Task: estimate the r2SCAN meta-GGA result for Mg$_4$Au$_2$Ga$_5$ in P2/m.
Answer: Au 5d electron count per atom (filled states) 9.7, centre of gravity of the occupied Au 5d states with respect to the Fermi energy -5.43 eV, Ga 4s electron count per atom (filled states) 1.4, centre of gravity of the occupied Ga 4s states with respect to the Fermi energy -6.19 eV, Ga 4p electron count per atom (filled states) 2.5 and centre of gravity of the occupied Ga 4p states with respect to the Fermi energy -3.42 eV

Task: estimate the r2SCAN meta-GGA result for TiVMo6 in P4/mmm.
Answer: Ti 3d electron count per atom (filled states) 2.8, centre of gravity of the occupied Ti 3d states with respect to the Fermi energy -1.67 eV, V 3d electron count per atom (filled states) 3.8, centre of gravity of the occupied V 3d states with respect to the Fermi energy -1.66 eV, Mo 4d electron count per atom (filled states) 5.2 and centre of gravity of the occupied Mo 4d states with respect to the Fermi energy -2.42 eV